First-principles data

Crystal  Space group  Theory  Remark  Energy of mixing from Ti5Si and Ti5Ge in the Cmmm structure [meV/atom]
monoclinic ordered Ti5Si0.5Ge0.5  C2/m  AM05  doubtful: it includes the strain energy of another functional's geometry  0.919